{"compound": "Au3Bi", "space_group": "P63/mmc", "method": "r²SCAN", "volume per atom [Å³/atom]": 21}
{"compound": "AlSnIrO6", "space_group": "P-31c", "method": "r²SCAN", "per-atom electron population of the occupied Al(3p) states": 0.6, "centroid of the occupied Al 3p PDOS (E_VBM = 0) [eV]": -5.42, "per-atom electron population of the occupied Sn(5s) states": 0.7, "centroid of the occupied Sn 5s PDOS (E_VBM = 0) [eV]": -8.02, "per-atom electron population of the occupied Sn(5p) states": 0.9, "centroid of the occupied Sn 5p PDOS (E_VBM = 0) [eV]": -5.72}
{"compound": "TlYSe2", "space_group": "R-3m", "method": "r²SCAN+rVV10", "bulk modulus under hydrostatic loading [GPa]": 45.9}
{"compound": "Cs2LiCrH6", "space_group": "P-3m1, trigonal", "method": "r²SCAN shifted to the HSE06 gap", "ordinary index no at 589 nm (E ⊥ c)": 1.74, "c-axis refractive index at 589 nm": 1.76}
{"compound": "TlAgMnI4", "space_group": "I-4, tetragonal", "method": "r²SCAN+U+rVV10", "largest magnetic moment from the spin density integrated over an atomic sphere [μ_B]": 4.56}
{"compound": "YAgIn6", "space_group": "Cmmm, orthorhombic", "method": "r²SCAN", "E_f [eV per atom]": -0.2}
{"compound": "LaZnPO", "space_group": "P4/nmm, tetragonal", "method": "r²SCAN", "per-atom electron population of the occupied La(5d) states": 1.4, "centroid of the occupied La 5d PDOS (E_VBM = 0) [eV]": -3.81, "per-atom electron population of the occupied La(4f) states": 0.2, "centroid of the occupied La 4f PDOS (E_VBM = 0) [eV]": -2.82, "per-atom electron population of the occupied Zn(3d) states": 10, "centroid of the occupied Zn 3d PDOS (E_VBM = 0) [eV]": -7.24}
{"compound": "ordered Mg3In0.8Ga0.2", "space_group": "P4/mmm, tetragonal", "method": "r²SCAN", "remark": "metallic, and in good metals electrons carry most of the heat", "bulk modulus divided by modulus of rigidity": 1.90, "longitudinal acoustic velocity [km s⁻¹]": 4.74, "shear-wave speed cs [km s⁻¹]": 2.63, "mean sound velocity vm [km s⁻¹]": 2.93, "T_Debye [K]": 313, "minimum lattice contribution to the thermal conductivity [W/(m K)]": 0.71}